Calculated properties

r2SCAN meta-GGA predicts that CoNaK$_2$H$_6$ (Fm$\bar{3}$m) has an EFG tensor eigenvalue V$_{zz}$ for K of 0.00 ×10²¹ V/m², an EFG tensor eigenvalue V$_{zz}$ for Na of 0.00 ×10²¹ V/m², an EFG tensor eigenvalue V$_{zz}$ for Co of 0.00 ×10²¹ V/m², an EFG tensor eigenvalue V$_{zz}$ for H of 1.07 ×10²¹ V/m², an EFG asymmetry (H) of 0.00 and a H quadrupolar coupling constant C$_Q$ (absolute value) of 0.074 MHz.

r2SCAN meta-GGA gives Ti3Ta2Al3 (Immm) an EFG tensor eigenvalue V$_{zz}$ for Ta of -3.30 ×10²¹ V/m², an EFG asymmetry (Ta) of 0.64, a Ta quadrupolar coupling constant C$_Q$ (absolute value) of 253 MHz and a highest NQR transition frequency for Ta of 51.8 MHz.

r²SCAN+rVV10 predicts that C3H10CdNO7P (Cc) has an EFG tensor eigenvalue V$_{zz}$ for N of 2.83 ×10²¹ V/m², an EFG asymmetry (N) of 0.98, a N quadrupolar coupling constant C$_Q$ (absolute value) of 1.40 MHz, a highest NQR transition frequency for N of 1.39 MHz, an EFG tensor eigenvalue V$_{zz}$ for Cd of 5.42 ×10²¹ V/m² and an EFG asymmetry (Cd) of 0.90.

r2SCAN meta-GGA predicts that GaFe$_8$Hf$_3$ (R3m) has an EFG tensor eigenvalue V$_{zz}$ for Ga of -0.41 ×10²¹ V/m², an EFG asymmetry (Ga) of 0.00, a Ga quadrupolar coupling constant C$_Q$ (absolute value) of 1.70 MHz and a highest NQR transition frequency for Ga of 0.850 MHz.